Simulation summary

1. HfCrSi$_{2}$C$_{4}$ (P3m1, #156): r²SCAN average volume per atom 11.9 Å^3/atom
2. SnCl$_{3}$ (C2/m, #12), P = 2 GPa: r²SCAN+D3(BJ) (remark: doubtful: the cells may differ in a second way, such as a distortion that only some of them made, so their differences needn't come from the stated change) average volume per atom 27.9 Å^3/atom